Pb$_{2}$ScBiSn$_{2}$O$_{9}$ in Cmmm, #65
functional: MACE-MPA-0 (machine-learned potential)
lowest optical phonon at the zone centre (negative if imaginary): -172.7 cm⁻¹